DFT results

Within r2SCAN ΔSCF, an In atom (with a share of the trapped electrons; neighbours O at 2.15, 2.20 and 2.22 Å; nearest metal In at 2.85 Å; 2.95 Å from the defect) at interstitial H (charge -1; as a hydroxyl; nearest metals Ga at 2.7 Å, In at 2.8 Å, In at 2.8 Å, Zn at 2.9 Å and In at 2.9 Å) in glassy InGaZnO₄ (remark: not checked against measurements; a learned potential made the glass; it may ionize in a larger cell; metals trap two of the electrons, and in HSE06 such forms are almost never as stable as charge +1; without the cell's charged background, about 0.2 eV higher per unit of positive charge) is found to have an In 3d chemical shift in binding energy, referenced to the average of all In sites in the defect-free film of -0.84 eV.